Computed values

Formula, Space group, Case, Theory, Remark, Result
Ru2Ga3, "I4/mmm, no. 139", -, HSE06, -, mean atomic volume 13.7 Å3/atom
SnPb3Se2Te2, "R3m, no. 160", -, HSE06, -, calculated minimum direct band gap 0.676 eV
ScTi2PtN, I4/mcm, -, LDA, -, mean atomic volume 13.8 Å3/atom
NbRuAl, "Cmcm, no. 63", -, vdW-DF2, doubtful: it includes the strain energy of another functional's geometry, ΔHf -0.36 eV per atom
In2Sb2SeSTe4, "Cm, no. 8", -, r2SCAN+D3(BJ), -, maximum zone-centre vibrational frequency of the computational cell 218.1 1/cm; alloy formation enthalpy from the C2/m parent compounds InSbSeTe2 and InSbSTe2 3.467 meV per atom
SrPdCu2, "R-3m, no. 166", -, LDA+SOC, -, mean Fermi speed 6.408 10⁵ m/s
SrCaW2O8, "I-4, no. 82", -, MACE-MPA-0+D3(BJ) (machine-learned potential), -, mean atomic volume 14.2 Å3/atom
CsRb2BiF6, R3, -1% biaxial strain in the (0001) plane, PBEsol, -, lowest ω_opt(Γ) (< 0 if imaginary) 60.39 1/cm; one-third of the trace of the high-frequency dielectric tensor 2.276; long-wavelength index of refraction (isotropic average) 1.509; refractive index difference ne − no -0.013
AsTaO4, "Pnc2, no. 30", -, r2SCAN, -, mean atomic volume 12.7 Å3/atom
MgCd2Sn, "P4/mmm, no. 123", -, HSE06, doubtful: it includes the strain energy of another functional's geometry, ΔHf -0.03 eV per atom
ScPdCuGe2, "I-4m2, no. 119", -, HISS, without LO-TO splitting, ω_max(Γ) 313 1/cm
TiNbCu2Si4, P4mm, -, PET-OMAD-S (machine-learned potential), -, elastic stiffness c44 109.9 GPa; Poisson's ratio (Voigt–Reuss–Hill average) 0.249; isotropic aggregate VP 6.662 km/s; isotropic aggregate VS 3.852 km/s; Debye temperature from elastic constants 533.9 K